Calculated properties

Task: estimate the DFT-PBEsol result for 2H-zinc monoselenide (at 1 gigapascals).
Answer: elastic stiffness c33 129.8 GPa, elastic stiffness c44 23.34 GPa, ν (Hill average) 0.322, longitudinal sound velocity vl (polycrystalline) 4.447 km/s, transverse sound velocity vt of the polycrystalline aggregate 2.277 km/s and θD from the mean sound velocity 270.6 K
In the lab, ZnSe (F-43m) at ambient pressure shows a Poisson's ratio of 0.28 (polycrystal, CVD), a longitudinal speed of sound of 4.37 km/s and a transverse speed of sound of 2.46 km/s. In the lab, ZnSe (zincblende, F-43m) at ambient pressure shows a Debye temperature of 271 K (calorimetric, low-temperature limit).

Q: What does DFT-PBEsol give for Co₃NiGeSi₃ (space group #146)?
A: The elastic stiffness c33 is 364.8 GPa, the elastic stiffness c44 is 96.55 GPa, the ν (Hill average) is 0.294, the longitudinal sound velocity vl (polycrystalline) is 6.943 km/s, the transverse sound velocity vt of the polycrystalline aggregate is 3.750 km/s and the θD from the mean sound velocity is 560.1 K.

Q: What does DFT-PBEsol give for Ca₂CuO₂Cl (space group #166)?
A: The elastic stiffness c33 is 114.8 GPa, the elastic stiffness c44 is 20.49 GPa, the ν (Hill average) is 0.331, the longitudinal sound velocity vl (polycrystalline) is 5.508 km/s, the transverse sound velocity vt of the polycrystalline aggregate is 2.767 km/s and the θD from the mean sound velocity is 354.1 K.

Q: What does DFT-PBEsol give for BaAl₂C₂ (barium aluminum carbide) (space group #164)?
A: The elastic stiffness c33 is 258.4 GPa, the elastic stiffness c44 is 76.89 GPa, the ν (Hill average) is 0.201, the longitudinal sound velocity vl (polycrystalline) is 6.845 km/s, the transverse sound velocity vt of the polycrystalline aggregate is 4.187 km/s and the θD from the mean sound velocity is 557.4 K.

Q: What does DFT-PBEsol give for MgCd₂Zn₂O₅ (magnesium cadmium zinc oxide) (space group #160)?
A: The elastic stiffness c33 is 212.8 GPa, the elastic stiffness c44 is 20.84 GPa, the ν (Hill average) is 0.388, the longitudinal sound velocity vl (polycrystalline) is 5.223 km/s, the transverse sound velocity vt of the polycrystalline aggregate is 2.234 km/s and the θD from the mean sound velocity is 316.5 K.

Q: What does DFT (LDA) give for Cs4ZnP2 (space group R-3m)?
A: The elastic stiffness c33 is 36.95 GPa, the elastic stiffness c44 is 4.77 GPa, the highest Γ-point phonon frequency of the simulation cell is 422.0 cm-1, the ν (Hill average) is 0.325, the longitudinal sound velocity vl (polycrystalline) is 2.603 km/s and the transverse sound velocity vt of the polycrystalline aggregate is 1.327 km/s.

Task: estimate the DFT-PBEsol result for HfW2VC4 (space group I4/mmm).
Answer: elastic stiffness c33 761.2 GPa, elastic stiffness c44 153.8 GPa, ν (Hill average) 0.249, longitudinal sound velocity vl (polycrystalline) 6.838 km/s, transverse sound velocity vt of the polycrystalline aggregate 3.953 km/s and θD from the mean sound velocity 600.2 K

Task: estimate the DFT-PBEsol result for intermetallic RuCu₃ (space group #187).
Answer: elastic stiffness c33 327.9 GPa, elastic stiffness c44 57.67 GPa, orientationally averaged unscreened plasma frequency 6.676 eV, intraband plasma frequency ωp (E ∥ ab) 7.275 eV, ħω_p,c 5.278 eV and ρ0λ averaged over transport directions 6.442 10⁻¹⁶ Ω m²

Task: estimate the DFT-PBEsol result for CuGeAsS (space group #160).
Answer: elastic stiffness c33 157.9 GPa, elastic stiffness c44 30.34 GPa, ν (Hill average) 0.301, longitudinal sound velocity vl (polycrystalline) 4.966 km/s, transverse sound velocity vt of the polycrystalline aggregate 2.649 km/s and θD from the mean sound velocity 326.1 K

Task: estimate the DFT-PBEsol result for intermetallic RuCuSn (space group #129).
Answer: elastic stiffness c33 243.2 GPa, elastic stiffness c44 73.19 GPa and ν (Hill average) 0.368

Q: What does DFT-PBEsol give for SrMgCu2Ge2 (space group P-3m1)?
A: The elastic stiffness c33 is 98.91 GPa, the elastic stiffness c44 is 38.11 GPa, the orientationally averaged unscreened plasma frequency is 4.774 eV, the intraband plasma frequency ωp (E ∥ ab) is 4.994 eV, the ħω_p,c is 4.300 eV and the ρ0λ averaged over transport directions is 14.34 10⁻¹⁶ Ω m².

Q: What does DFT-PBEsol give for intermetallic TaCo₄Al₅ (space group #123)?
A: The elastic stiffness c33 is 270.4 GPa, the elastic stiffness c44 is 146.3 GPa, the ν (Hill average) is 0.246, the longitudinal sound velocity vl (polycrystalline) is 6.719 km/s, the transverse sound velocity vt of the polycrystalline aggregate is 3.901 km/s and the θD from the mean sound velocity is 559.2 K.

Task: estimate the hybrid DFT (HSE06) result for intermetallic TaNi₄ (space group #87).
Answer: elastic stiffness c33 296.9 GPa, elastic stiffness c44 116.8 GPa, ν (Hill average) 0.345, longitudinal sound velocity vl (polycrystalline) 5.338 km/s, transverse sound velocity vt of the polycrystalline aggregate 2.594 km/s and θD from the mean sound velocity 382.2 K

Task: estimate the DFT-PBEsol result for intermetallic Ca₂La₂Ir (space group #123).
Answer: elastic stiffness c33 65.33 GPa, elastic stiffness c44 14.49 GPa, orientationally averaged unscreened plasma frequency 2.727 eV, intraband plasma frequency ωp (E ∥ ab) 2.810 eV, ħω_p,c 2.552 eV and ρ0λ averaged over transport directions 25.55 10⁻¹⁶ Ω m²

Task: estimate the DFT (LDA) result for Pb2CaAsBr2Cl (space group P4/mmm).
Answer: elastic stiffness c33 99.15 GPa, elastic stiffness c44 10.91 GPa, ν (Hill average) 0.315, longitudinal sound velocity vl (polycrystalline) 3.396 km/s, transverse sound velocity vt of the polycrystalline aggregate 1.764 km/s and θD from the mean sound velocity 190.6 K

Q: What does DFT-PBEsol give for BaLuB₂O₆ (space group #148)?
A: The elastic stiffness c33 is 76.08 GPa, the elastic stiffness c44 is 24.52 GPa, the ν (Hill average) is 0.336, the longitudinal sound velocity vl (polycrystalline) is 4.771 km/s, the transverse sound velocity vt of the polycrystalline aggregate is 2.370 km/s and the θD from the mean sound velocity is 331.1 K.

Q: What does DFT-PBEsol give for Sc₃Cu₄Si₂ (scandium copper silicide) (space group #189)?
A: The elastic stiffness c33 is 184.7 GPa, the elastic stiffness c44 is 91.21 GPa, the ν (Hill average) is 0.265, the longitudinal sound velocity vl (polycrystalline) is 6.233 km/s, the transverse sound velocity vt of the polycrystalline aggregate is 3.525 km/s and the θD from the mean sound velocity is 472.6 K.

Task: estimate the DFT-PBEsol result for ZrMoN₂ (zirconium molybdenum nitride) (space group #149).
Answer: elastic stiffness c33 719.4 GPa, elastic stiffness c44 230.3 GPa, ν (Hill average) 0.268, longitudinal sound velocity vl (polycrystalline) 8.022 km/s, transverse sound velocity vt of the polycrystalline aggregate 4.517 km/s and θD from the mean sound velocity 675.8 K

Q: What does DFT-PBEsol give for intermetallic Ti₂Ir₃Al (space group #123)?
A: The elastic stiffness c33 is 371.2 GPa, the elastic stiffness c44 is 107.6 GPa, the ν (Hill average) is 0.304, the longitudinal sound velocity vl (polycrystalline) is 5.402 km/s, the transverse sound velocity vt of the polycrystalline aggregate is 2.865 km/s and the θD from the mean sound velocity is 393.6 K.

Task: estimate the DFT-PBEsol result for LiZrNO (space group P-6m2) (remark: doubtful: two programs disagree under PBEsol).
Answer: elastic stiffness c33 470.1 GPa

Q: What does rVV10 give for Ba2SCl2 (space group P-3m1)?
A: The elastic stiffness c33 is 42.28 GPa, the elastic stiffness c44 is 22.41 GPa and the ν (Hill average) is 0.324.

Q: What does rVV10 give for Ti₃S₅Se (space group #156)?
A: The elastic stiffness c33 is 46.28 GPa, the elastic stiffness c44 is 6.04 GPa and the ν (Hill average) is 0.307.

Q: What does HSE06+D3(BJ) give for Hf₃Se₂ (hafnium selenide) (space group #139)?
A: The elastic stiffness c33 is 104.8 GPa, the elastic stiffness c44 is 70.29 GPa and the ν (Hill average) is 0.200.

Task: estimate the DFT-PBEsol result for Al4PN2Sb (space group P-4m2).
Answer: elastic stiffness c33 134.0 GPa, elastic stiffness c44 43.31 GPa, ν (Hill average) 0.340, longitudinal sound velocity vl (polycrystalline) 6.570 km/s, transverse sound velocity vt of the polycrystalline aggregate 3.235 km/s and θD from the mean sound velocity 428.4 K